{"formula": "Si32P4O74 supercell representing PSG with Si/P = 8", "case": "reaction P-O + HCl → P-Cl + H-O of one molecule with one P-O bond, at one 1.56 Å bond picked as typical, with the attacked P bonded to 4 O, and the leaving O to 1 P and 1 Si at an angle of 144° to the bond, before the molecule comes", "xc": "r2SCAN+rVV10", "remark": "the glass is a bond-switching model", "Bader charge on P at the site of attack [e]": 3.77, "Bader charge on the leaving O atom [e]": -1.60}